DFT-HSE06 run on Ni₅O₈ (space group R3̄m) finished: computed least direct gap = 2.34 eV, density = 5.26 g/cm³, energy above competing phases = 167 meV/atom
DFT-HSE06 run on SnGe₂O₆ (space group C2/c) finished: computed least direct gap = 4.33 eV
DFT-HSE06 run on CsTaB₂O₆ (space group Pmn2₁) finished: computed least direct gap = 5.38 eV, density = 4.89 g/cm³, energy above competing phases = -23 meV/atom
DFT-HSE06 run on BiScTe₃ (space group R3m) finished: computed least direct gap = 1.44 eV, computed band gap with spin-orbit coupling = 0.00 eV